{"compound": "V_Al near the SiO₂/Al₀.₂₅Ga₀.₇₅N interface on the polar faces of Al₀.₂₅Ga₀.₇₅N", "system": "site 5.8 Å inside Al₀.₂₅Ga₀.₇₅N from interface 1, where the metal face (0001) of Al₀.₂₅Ga₀.₇₅N meets SiO₂, with 4 N nearest neighbours", "method": "TASK", "remark": "one site in one model; a metastable level in HSE06; the defect moves or rebonds away from this site; not converged with the cell's size; an unsure charge correction; the same calculation in HSE06 missed its lab check", "thermodynamic charge-state transition energy (+3/+2) from the valence band top of Al₀.₂₅Ga₀.₇₅N [eV]": 0.81}
{"compound": "V_Al near the Si₃N₄/Al₀.₂₅Ga₀.₇₅N interface on the polar faces of Al₀.₂₅Ga₀.₇₅N", "system": "site 5.8 Å inside Al₀.₂₅Ga₀.₇₅N from interface 1, where the metal face (0001) of Al₀.₂₅Ga₀.₇₅N meets Si₃N₄, with 4 N nearest neighbours", "method": "r2SCAN", "remark": "one site in one model; the same calculation in HSE06 missed its lab check", "thermodynamic charge-state transition energy (0/-1) from the valence band top of Al₀.₂₅Ga₀.₇₅N [eV]": 1.19, "thermodynamic charge-state transition energy (-1/-2) from the valence band top of Al₀.₂₅Ga₀.₇₅N [eV]": 1.17}
{"compound": "missing oxygen atom with 2 added hydrogen atoms near the Al₀.₂₅Ga₀.₇₅N(0001)/Al₂O₃ interface", "system": "depth 0.8 Å in a-Al₂O₃ from interface 1 with the Ga face (0001) of Al₀.₂₅Ga₀.₇₅N", "method": "r2SCAN", "remark": "one site in one model; the passivant doesn't stay bonded at the defect; includes a wider rearrangement of the stack; its depth differs with its charge; the same calculation in HSE06 missed its lab check", "thermodynamic charge-state transition energy (+4/+2) from the valence band top of Al₀.₂₅Ga₀.₇₅N [eV]": 1.10}